Computed values

## thermal atomic layer deposition of Rh on Rh(111) using [RhCl(CO)2]2, HI and H2, pulsed in that order, doses: 10 Pa for 2 s then 100 Pa for 10 s then 100 Pa for 10 s, with 5 s purges
a mean-field microkinetic model on rev-vdW-DF2 (worse than guessing on published processes) results
remark: this model missed its lab check; the model has no sink for the precursor's carbon, so any that stays limits growth; no growth of Rh; that may be false, as this functional puts deposition too far uphill
net Rh growth per cycle at 100 °C: 0.13 atoms/nm²